First-principles data

## AlF<sub>2</sub>* dissociation to AlF* + F* at the (100) surface of rhodium
harmonic transition-state theory on optB88-vdW//rev-vdW-DF2 results
remark: the same calculation in rev-vdW-DF2 missed its lab check on barriers
log10 of the forward rate constant in s⁻¹ (200 °C): 3.3
log10 of the forward rate constant in s⁻¹ (300 °C): 4.9
log10 of the forward rate constant in s⁻¹ (400 °C): 6.0
log10 of the backward rate constant in s⁻¹ (300 °C, per site at unit coverages): 9.9